With TPSS, we obtain for tetragonal KBiHf₂O₆ [P4mm, tetragonal] a computed min. direct gap of 3.206 eV.